Crystal & Symmetry & Case & Method & Remark & Classical activation energy for electron capture at charge +1, from the CC diagram [eV] & E_b (Marcus), electron capture, q = +1 [eV] \\
\hline
monoclinic hafnium dioxide & P21/c & Sr_{Hf}-Li_{i} associate, μ_tot(q = +1) = 0 μB, μ_tot(q = 0) = 1 μB & DFT-r2SCAN & one charge is never the lowest (negative U); the carrier changes its orbital on the way; one vibration describes it poorly; from an extrapolated curve; such barriers missed their lab check, and real ones can be far lower & 0.00 & 0.02 \\